Simulation summary

According to r²SCAN+rVV10//rev-vdW-DF2, MoO2/Mo(321) (simulation cell of 1.11 nm² in the surface plane) (remark: not checked against measurements; lies above a mixture of thinner and denser layers in rev-vdW-DF2) has an average E_ads at 6.3 adsorbates/nm², negative for exothermic adsorption of -7.36 eV.
According to optB88-vdW//rev-vdW-DF2, an adlayer of dmbd on Al/Ru-terminated RuAl(110) (1.77 nm² cell, dmbd: 2,3-dimethylbutadiene) (remark: not checked against measurements; at best metastable in rev-vdW-DF2; a forced packing, past saturation) has an average E_ads at 4.5 adsorbates/nm², negative for exothermic adsorption of -0.20 eV.